Simulation summary

orthorhombic Ac2Sb3S2 (space group Cmcm) | r2SCAN, from the Fermi surface | direction-averaged plasma frequency: 4.22 eV
trigonal YScPo2 (space group P-3m1) | r2SCAN, from the Fermi surface | direction-averaged plasma frequency: 2.80 eV
RbBiInCl6 (space group F-43m) | r2SCAN, from the Fermi surface | direction-averaged plasma frequency: 2.58 eV
cubic TiAl3 | r2SCAN, from the Fermi surface | direction-averaged plasma frequency: 6.05 eV
Ag4Pd4Au2Po4Te7 (space group C2/m) | r2SCAN+rVV10, from the Fermi surface | direction-averaged plasma frequency: 3.39 eV
rhombohedral Tm7S9 (space group R-3) | r2SCAN, from the Fermi surface | direction-averaged plasma frequency: 3.53 eV
rhombohedral PtAu3H (space group R3m) | r2SCAN, from the Fermi surface | direction-averaged plasma frequency: 7.64 eV
tetragonal YTe3 (space group I41/amd) | r2SCAN+rVV10, from the Fermi surface | direction-averaged plasma frequency: 6.00 eV
cubic V3Zn2N (space group P4132) | r2SCAN, from the Fermi surface | direction-averaged plasma frequency: 1.44 eV
cubic InS (space group Fm-3m) | r2SCAN, from the Fermi surface | direction-averaged plasma frequency: 6.36 eV
tetragonal CdIn3Sn2 (space group P4/mmm) | r2SCAN, from the Fermi surface | direction-averaged plasma frequency: 8.28 eV
BaBiO3 (space group Pm-3m) | r2SCAN+rVV10, from the Fermi surface | direction-averaged plasma frequency: 4.09 eV
cubic MgHgSn (space group F-43m) | r2SCAN+rVV10, from the Fermi surface | direction-averaged plasma frequency: 4.63 eV
trigonal Ba3P (space group P-31m) | r2SCAN+rVV10, from the Fermi surface | direction-averaged plasma frequency: 1.93 eV
C15 ThOs2 | r2SCAN, from the Fermi surface | direction-averaged plasma frequency: 2.69 eV
cubic HgTl3 (space group Pm-3m) | r2SCAN, from the Fermi surface | direction-averaged plasma frequency: 8.71 eV
tetragonal Pb5InTe4 (space group I4/mmm) | r2SCAN+rVV10, from the Fermi surface | direction-averaged plasma frequency: 4.32 eV
WC-type MoC | r2SCAN, from the Fermi surface | direction-averaged plasma frequency: 4.23 eV
tetragonal RuRhAl4 (space group P4/mmm) | r2SCAN, from the Fermi surface | direction-averaged plasma frequency: 2.46 eV
orthorhombic Cu3GaTe4 (space group Pmn21) | r2SCAN, from the Fermi surface | direction-averaged plasma frequency: 3.06 eV
Mg7Ti9N16 (space group R-3m) | r2SCAN, from the Fermi surface | direction-averaged plasma frequency: 2.67 eV
rhombohedral Ti4CN3 (space group R-3m) | r2SCAN, from the Fermi surface | direction-averaged plasma frequency: 6.15 eV
monoclinic In8Sn2O15 (space group C2/c) | r2SCAN, from the Fermi surface | direction-averaged plasma frequency: 3.18 eV
L12 Cu3Zn | r2SCAN, from the Fermi surface | direction-averaged plasma frequency: 9.14 eV